Within HSE06+D3, CuZnAuSiTe4 (I-4) is found to have a formation energy of -0.16 eV atom⁻¹.